HSE06 on r2SCAN geometries gives a Ga atom (bonded to 5 O; 3.07 Å from the defect) at an O vacancy (charge +2; the missing O was bonded to 3 Ga; nearest metals Ga at 2.4 Å, Ga at 2.5 Å, Ga at 2.7 Å, Ga at 3.1 Å and Ga at 3.7 Å) in amorphous Ga2O3 (remark: such values missed their lab check; a learned potential made the glass; includes a lasting rearrangement of the glass) a NQCC C_Q for Ga-71 of -29.2 MHz.